Simulation summary

* NbCoCuAl in F-43m: r2SCAN plasma frequency 0.70 eV, r.m.s. Fermi speed 1.70 ×10⁵ m/s, ρ0λ product 194 ×10⁻¹⁶ Ω m²
* ScV(PO4)2 in C2/m, #12: r2SCAN+U elastic constant C11 156 GPa, elastic constant C12 80.6 GPa, elastic constant C13 50.4 GPa, elastic constant C22 300 GPa, elastic constant C23 94.0 GPa, elastic constant C33 159 GPa